According to DFT-PBEsol, monoclinic WAlSe4 (C2/m, no. 12) has a compression modulus of 64 GPa.